Simulation summary

When a neutral Ba vacancy (next to 6 S) in Ba<sub>3</sub>OS<sub>2</sub> in #164 (24-atom cell) is calculated with DFT-r2SCAN, the average displacement of first-nearest-neighbor atoms away from the defect site is 0.146 Å and the maximum host-atom displacement is 0.146 Å.
When neutral Rh on the Al site in Mg<sub>2</sub>Rh<sub>2</sub>Al in #127 (40-atom cell) is calculated with DFT-r2SCAN, the average displacement of first-nearest-neighbor atoms away from the defect site is 0.143 Å and the maximum host-atom displacement is 0.145 Å.
When neutral Ga on the Pd site (next to 2 Ga, 2 Ge and 8 Pd) in Pd<sub>8</sub>Ga<sub>2</sub>Ge in #71 (33-atom cell) is calculated with DFT-r2SCAN, the average displacement of first-nearest-neighbor atoms away from the defect site is -0.001 Å and the maximum host-atom displacement is 0.446 Å.
We ran DFT-r2SCAN on neutral Fe on the Co site in Fe<sub>3</sub>Co<sub>2</sub> in #139 (25-atom cell) and found that its average displacement of first-nearest-neighbor atoms away from the defect site is 0.006 Å and its maximum host-atom displacement is 0.010 Å.
When neutral Si on the Mo site in W<sub>2</sub>MoSiC<sub>4</sub> in #156 (32-atom cell) is calculated with DFT-r2SCAN, the average displacement of first-nearest-neighbor atoms away from the defect site is -0.219 Å and the maximum host-atom displacement is 0.239 Å.
When a neutral Cl vacancy (site 2 of 3) in TiN<sub>3</sub>Cl<sub>3</sub> in #2 (28-atom cell) is calculated with r²SCAN+D3(BJ), the average displacement of first-nearest-neighbor atoms away from the defect site is 0.389 Å and the maximum host-atom displacement is 0.475 Å.
When a neutral Nb vacancy (next to 4 Nb and 12 V) in ZrNb<sub>3</sub>V<sub>8</sub> in #156 (36-atom cell) is calculated with DFT-r2SCAN, the average displacement of first-nearest-neighbor atoms away from the defect site is 0.050 Å and the maximum host-atom displacement is 0.093 Å.
We ran DFT-r2SCAN on neutral Zr on the Pd site (next to 8 Pd and 4 Sc) in ScZrPd<sub>6</sub> in #123 (32-atom cell) and found that its average displacement of first-nearest-neighbor atoms away from the defect site is 0.045 Å and its maximum host-atom displacement is 0.190 Å.
We ran DFT-r2SCAN on neutral Ge on the Pt site in Ca<sub>2</sub>Pt<sub>2</sub>Ge in #43 (30-atom cell) and found that its average displacement of first-nearest-neighbor atoms away from the defect site is 0.018 Å and its maximum host-atom displacement is 0.154 Å.
We ran DFT-r2SCAN on a neutral Al vacancy (site 2 of 3) in Sr<sub>2</sub>AuAg<sub>3</sub>Al<sub>4</sub> in #115 (30-atom cell) and found that its average displacement of first-nearest-neighbor atoms away from the defect site is -0.018 Å and its maximum host-atom displacement is 0.203 Å.
We ran DFT-r2SCAN on neutral Au on the Zr site (14-fold site) in Zr<sub>4</sub>PdAu in #123 (24-atom cell) and found that its average displacement of first-nearest-neighbor atoms away from the defect site is -0.007 Å and its maximum host-atom displacement is 0.206 Å.
We ran DFT-r2SCAN on a neutral Cs vacancy (14-fold site) in Cs<sub>3</sub>Ag<sub>3</sub>P<sub>2</sub> in #166 (32-atom cell) and found that its average displacement of first-nearest-neighbor atoms away from the defect site is -0.145 Å and its maximum host-atom displacement is 0.794 Å.
We ran DFT-r2SCAN on neutral Al on the Nb site in NbNiCuAl in #216 (32-atom cell) and found that its average displacement of first-nearest-neighbor atoms away from the defect site is -0.106 Å and its maximum host-atom displacement is 0.206 Å.
We ran DFT-r2SCAN on neutral Ta on the Cu site in TaCuGe in #62 (24-atom cell) and found that its average displacement of first-nearest-neighbor atoms away from the defect site is 0.163 Å and its maximum host-atom displacement is 0.294 Å.
We ran DFT-r2SCAN on a neutral Co vacancy (site 2 of 4) in Zr3Co8Ni in Cm (36-atom cell) (remark: doubtful: the result may have an error that comes from the set-up or the analysis) and found that its average displacement of first-nearest-neighbor atoms away from the defect site is -0.029 Å.
We ran DFT-r2SCAN on a neutral Rh vacancy in PdRh2S4 in I41/amd (28-atom cell) and found that its average displacement of first-nearest-neighbor atoms away from the defect site is 0.061 Å and its maximum host-atom displacement is 0.124 Å.
When a neutral O vacancy (site 1 of 3) in BiTeO<sub>3</sub>I in #14 (24-atom cell) is calculated with HSE06+D3, the average displacement of first-nearest-neighbor atoms away from the defect site is -0.194 Å and the maximum host-atom displacement is 0.472 Å.
We ran DFT-r2SCAN on a neutral F vacancy in Na2ThF6 in P-31m (27-atom cell) and found that its average displacement of first-nearest-neighbor atoms away from the defect site is 0.045 Å and its maximum host-atom displacement is 0.098 Å.
We ran DFT-r2SCAN on neutral Zr on the Co site in MgZrCo<sub>4</sub> in #216 (24-atom cell) and found that its average displacement of first-nearest-neighbor atoms away from the defect site is 0.085 Å and its maximum host-atom displacement is 0.130 Å.
We ran DFT-PBEsol on a neutral O vacancy (site 1 of 3) in SrSm2Al2O7 in I4/mmm (48-atom cell) and found that its average displacement of first-nearest-neighbor atoms away from the defect site is 0.323 Å and its maximum host-atom displacement is 0.323 Å.
When neutral Zn on the Al site (site 3 of 3) in Ca<sub>2</sub>PdZn<sub>3</sub>Al<sub>4</sub> in #115 (30-atom cell) is calculated with DFT-r2SCAN, the average displacement of first-nearest-neighbor atoms away from the defect site is -0.019 Å and the maximum host-atom displacement is 0.086 Å.
When neutral Na on the Ca site in NaCaLuH<sub>6</sub> in #174 (54-atom cell) is calculated with DFT-r2SCAN, the average displacement of first-nearest-neighbor atoms away from the defect site is 0.080 Å and the maximum host-atom displacement is 0.120 Å.
When a neutral Rh vacancy (next to 2 Ga, 8 Rh and 2 V) in VRh<sub>6</sub>Ga in #123 (32-atom cell) is calculated with DFT-r2SCAN, the average displacement of first-nearest-neighbor atoms away from the defect site is -0.025 Å and the maximum host-atom displacement is 0.062 Å.
We ran DFT-r2SCAN on a neutral Ba vacancy in BaMg6Sn2 in P4/mmm (36-atom cell) and found that its average displacement of first-nearest-neighbor atoms away from the defect site is -0.041 Å and its maximum host-atom displacement is 0.074 Å.
We ran DFT-r2SCAN on neutral Sn on the Pd site in Pt<sub>6</sub>PdSn in #123 (32-atom cell) and found that its average displacement of first-nearest-neighbor atoms away from the defect site is 0.010 Å and its maximum host-atom displacement is 0.028 Å.
We ran DFT-r2SCAN on neutral Pd on the In site (8-fold site) in MgPd<sub>4</sub>In<sub>3</sub> in #139 (32-atom cell) and found that its average displacement of first-nearest-neighbor atoms away from the defect site is 0.022 Å and its maximum host-atom displacement is 0.137 Å.
When a neutral Rh-on-Ga antisite (12-fold site) in Rh2Ga5 in P-1 (28-atom cell) is calculated with DFT-r2SCAN, the average displacement of first-nearest-neighbor atoms away from the defect site is -0.052 Å and the maximum host-atom displacement is 0.350 Å.
When a neutral Ag-on-Pt antisite (site 2 of 3) in Pt5AgZn4 in P4/mmm (40-atom cell) is calculated with DFT-r2SCAN, the average displacement of first-nearest-neighbor atoms away from the defect site is 0.040 Å and the maximum host-atom displacement is 0.079 Å.
When a neutral Au vacancy in TiNi<sub>4</sub>Au in #216 (24-atom cell) is calculated with DFT-r2SCAN, the average displacement of first-nearest-neighbor atoms away from the defect site is -0.030 Å and the maximum host-atom displacement is 0.057 Å.
When a neutral Ac vacancy in Ac<sub>2</sub>O<sub>3</sub> in #164 (30-atom cell) is calculated with DFT-r2SCAN, the average displacement of first-nearest-neighbor atoms away from the defect site is 0.377 Å and the maximum host-atom displacement is 0.927 Å.
When a neutral Te vacancy (site 2 of 8) in W<sub>2</sub>MoVTe<sub>8</sub> in #156 (36-atom cell) is calculated with r²SCAN+rVV10, the average displacement of first-nearest-neighbor atoms away from the defect site is 0.483 Å and the maximum host-atom displacement is 1.700 Å.
We ran DFT-r2SCAN on a neutral Si vacancy in TaNbSi2P2 in P4mm (24-atom cell) and found that its average displacement of first-nearest-neighbor atoms away from the defect site is -0.029 Å and its maximum host-atom displacement is 0.092 Å.